First-principles data

* orthorhombic GeSe: r2SCAN meta-GGA (remark: doubtful: it includes the strain energy of another functional's geometry) formation energy per atom -0.20 eV atom⁻¹ [experimental value: formation enthalpy -50.3 kJ/mol (298.15 K, fluorine combustion calorimetry)]
* Cd2HgBeS4 [Pmm2]: PET-OMat-S (machine-learned potential) Voigt–Reuss–Hill shear modulus 21.72 GPa, aggregate Young's modulus Y (VRH) 57.83 GPa, νH 0.331, aggregate compressional wave velocity VP 4.103 km/s, polycrystalline shear wave velocity 2.061 km/s, θD^el 242.5 K
* CsCl-type CoSi [Pm-3m], +1% uniaxial strain along [001], other dimensions held: PET-OMat-S (machine-learned potential) strain energy Es 0.713 meV per atom, uniaxial normal stress (compression negative) 2.069 GPa
* B2 NiMn, +4.5% axial strain along [111] at fixed cross-section: HISS density of electronic states g(E) within roughly 0.2 eV on either side of the Fermi level 0.125 states/eV per atom, spin polarisation of the electronic states near the Fermi level 100 %, largest atomic spin magnetic moment 4.177 Bohr magnetons, strain energy Es 20.11 meV per atom, uniaxial normal stress (compression negative) 11.23 GPa
* Al₇PSb₆ [#119]: PBEsol+D3 (remark: doubtful: it includes the strain energy of another functional's geometry) formation energy per atom -0.15 eV atom⁻¹
* ScRhZn2 [I4/mmm]: DFT (PBEsol) density of electronic states g(E) within roughly 0.2 eV on either side of the Fermi level 0.324 states/eV per atom, Fermi velocity averaged over the Fermi surface 6.761 10⁵ m/s, Voigt–Reuss–Hill shear modulus 48.13 GPa, aggregate Young's modulus Y (VRH) 128.9 GPa, elastic tensor component C11 174.6 GPa, elastic tensor component C12 126.8 GPa
* Ti₂NbMo₃N₆ [#146]: r²SCAN+SOC density of electronic states g(E) within roughly 0.4 eV on either side of the Fermi level 0.342 states/eV per atom
* Zr₂Co₂Ag [#12]: AM05 density of electronic states g(E) within roughly 0.4 eV on either side of the Fermi level 0.925 states/eV per atom, spin polarisation of the electronic states near the Fermi level -2.38 %, largest atomic spin magnetic moment 0.273 Bohr magnetons
* TiNi₂Al [#123]: r2SCAN meta-GGA atomic volume 12.7 Å^3/atom
* Rh₄ZnGe₂ [#123]: DFT-LDA density of electronic states g(E) within roughly 0.2 eV on either side of the Fermi level 0.328 states/eV per atom
* RbIO₃ [#31]: DFT (PBEsol) formation energy per atom -1.07 eV atom⁻¹
* K₄Au₄SeS₃ [#6]: WC (remark: doubtful: it includes the strain energy of another functional's geometry) mixing enthalpy with respect to Pnma KAuS and Pnma KAuSe 0.773 meV per atom
* GaAlB₂N₄ [#38], +1.6% (001) biaxial strain: r2SCAN meta-GGA strain energy Es 5.950 meV per atom, mean biaxial stress (tension positive) 7.442 GPa
* anatase-type ZrO₂, +2.4% (110) biaxial strain: DFT (PBEsol) lowest optical phonon frequency at Γ (imaginary shown as negative) 98.04 1/cm, directionally averaged lattice thermal conductivity κL at 300 K 12.26 W/(m K), κ_lat ⊥ c at 300 K 14.58 W/(m K), average lattice thermal conductivity of the isotopically pure crystal at 300 K 12.37 W/(m K) [experimental value: unstrained ZrO2 (phase not stated): thermal conductivity 2 W/(m K) (typical value), thermal conductivity 2.1 W/(m K) (ceramic, 298 K)]
* V₂W₃C₂N₃ [#187]: HSE06 hybrid DFT theoretical band gap 0.00 eV
* Cu₂CdSiSeTe₃ [#8], -3% axial strain along [100] at fixed cross-section: HSE06 hybrid DFT lowest optical phonon frequency at Γ (imaginary shown as negative) 42.96 1/cm
* Mo2AsP [Pmn21]: DFT-LDA theoretical band gap 0.00 eV
* Ga₅P₂As₂Sb [#160]: r2SCAN meta-GGA atomic volume 22.9 Å^3/atom
* YNiAuZn [#160], ε_biax = +2.25% in the (0001) plane, all other strains zero: r2SCAN meta-GGA nearest-neighbor distance averaged over all atoms 2.642 Å, smallest first-neighbour distance of nickel 2.532 Å, largest Ni–ligand distance in the first coordination shell 3.106 Å
* AuCu₂VSe₄ [#111], at the lattice parameters of AgCu₂VSe₄: r²SCANh theoretical band gap 1.42 eV
* Mg₂Cd₃SSe₄ [#160], +1.5% (0001) biaxial strain: DFT (PBEsol) (remark: doubtful) static k value 9.5
* half-Heusler HfIrBi: DFT (PBEsol) formation energy per atom -0.61 eV atom⁻¹
* BaSrCa₂Bi₂O [#107]: DFT (PBEsol) elastic tensor component C13 21.58 GPa, elastic tensor component C33 59.74 GPa, elastic tensor component C44 20.42 GPa, νH 0.232, aggregate compressional wave velocity VP 3.567 km/s, polycrystalline shear wave velocity 2.106 km/s
* Zr₄TeS₃ [#25]: DFT (PBEsol) atomic volume 18.7 Å^3/atom
* Sc₂N [#186]: r²SCAN+SOC density of electronic states g(E) within roughly 0.2 eV on either side of the Fermi level 0.706 states/eV per atom
* MgO [Fm-3m], +2.4% biaxial strain in the (110) plane: vdW-DF-cx theoretical band gap 3.98 eV [experimental value: unstrained MgO (rock-salt, Fm-3m): band gap 7.8 eV (approximate)]
* CsAgMgTe₂ [#119]: PBEsol+D3 theoretical min. direct gap 1.747 eV
* Sr2Mg2SiGe [P4mm]: DFT (PBEsol) atomic volume 25.4 Å^3/atom
* Bi₂O₂Te [#69]: rMS-RPBEl theoretical band gap 0.00 eV
* Mg₂Sn₂Se₃Te [#8], at the lattice parameters of Mg₂Pb₂Se₃Te: r2SCAN meta-GGA (remark: without LO-TO splitting) ω_max(Γ) 243 1/cm
* In₅GaSe₆ [#8]: DFT-LDA atomic volume 27.1 Å^3/atom
* SrLa₂O₄ [#63]: r2SCAN meta-GGA atomic volume 17.4 Å^3/atom